At the GGA-PBEsol level, a neutral vacant zirconium site (VZr) (14-fold site) in In2 Mn1 Zr6 [#189] (periodic cell with 27 atoms) shows a DOS within ~0.4 eV of E_F of 1.028 states/eV per atom.

According to r²SCAN, neutral interstitial carbon (Cᵢ) in Ga4 La3 Y1 [#123] (periodic cell with 32 atoms) has a DOS within ~0.4 eV of E_F of 0.557 states/eV per atom.